First-principles data

According to r²SCAN+rVV10, the band of the O-H stretch of hydrogen-bonded OH bonded to Si (mixed with the O-H stretch of hydrogen-bonded OH bonded to Ge; the lower in wavenumber of 2 such; one mode per cell) at the reacting site before the step Ge-O-H* + Hf(NMe2)4 → Ge-O-Hf(NMe2)3* + HNMe2 (earlier: GeCl4 binds at O-H and loses Cl as HCl, then H2O replaces the grafted group's Cl with OH, releasing HCl (three times)) on α-cristobalite SiO2(101) surface with 4.9 single silanol groups per nm² (A_cell = 1.6 nm²) (remark: not checked against measurements) has an IR intensity per cell with the field normal to the surface of 97 km/mol. According to r²SCAN+rVV10, the band of the antisymmetric Si-C stretch of C bonded to four Si (mixed with the rock of SiH3 bonded to C; the lower in wavenumber of 2 such; 2 modes per cell) at the reacting site after the step Si2H6(g) → SiH3* + SiH3* (at the two atoms of one dimer (bare Si and bare C)) on Si(001)-(2×1) surface terminated with hydrogen except at the reaction site (A_cell = 2.4 nm²) (remark: not checked against measurements; the product may have lower forms; less sure, as it couples to atoms that were held) has an IR intensity per cell with the field normal to the surface of 0.9 km/mol. According to PBEsol, the band of the rock of NH2 bonded to Si (3 modes per cell) at the reacting site after the step N-H* + Hf(MeCp)2Me(OMe) → N-Hf(MeCp)2(OMe)* + CH4 on β-Si3N4(0001) with 6.0 NH2 and 6.0 NH per nm² (1.5 nm² cell) (remark: not checked against measurements; the product may have lower forms; rough, from few k-points) has an infrared intensity per cell, sum of the two in-plane polarizations of 300 km/mol. At the PBEsol level, the band of the antisymmetric Si-H stretch of SiH2 bonded to two O (one mode per cell) at the reacting site after the step O-SiH3* + H2O → O-SiH2(OH)* + H2 (earlier: SiH3(NiPr2) binds at O-H and loses NiPr2 as HNiPr2) on amorphous InGaZnO4 with 6.9 OH per nm² (1.2 nm² cell) (remark: not checked against measurements; one small patch, and a learned potential made the glass; the product may have lower forms) shows an IR intensity per cell with the field normal to the surface of 60 km/mol.